Calculated properties

- AgAuCdGeTe4 (I-4): PBEsol+D3(BJ) (remark: doubtful: it includes the strain energy of another functional's geometry) mixing enthalpy with respect to I$\bar{4}$ Ag$_2$CdGeTe$_4$ and I$\bar{4}$ Au$_2$CdGeTe$_4$ -11.29 meV per atom